First-principles data

trigonal Co2Pd2SiGe (P3m1, No. 156), -2.25% uniaxial strain along [0001] / GGA-PBEsol / theoretical bandgap energy: 0.00 eV
tetragonal Sn2Al (I4/mmm, No. 139), on the lattice of In2Al / GGA-PBE / theoretical bandgap energy: 0.00 eV
Ta3Ti2C5 (C2/m) / GGA-PBEsol / theoretical bandgap energy: 0.00 eV
trigonal Ag6Al5GaO12 (P-31m, No. 162) / HSE06@PBE / theoretical bandgap energy: 2.73 eV